MACE-MPA-0 (machine-learned potential) run on UCo2In (Fm-3m) finished: lowest optical phonon at the zone centre (negative if imaginary) = -47.44 cm⁻¹
SCAN run on tetragonal Pb₄CdSeTe₄ (I4/mmm, #139) finished: volume = 32.5 Å³ per atom
HSEsol run on orthorhombic Li₂CaPH (Cmcm, #63) finished: calculated smallest direct gap = 2.304 eV
r2SCAN+D3(BJ) run on hexagonal Ga₂AlN₂Sb (P6₃mc, #186), under 1.5 GPa pressure finished: change in volume = -2.357 %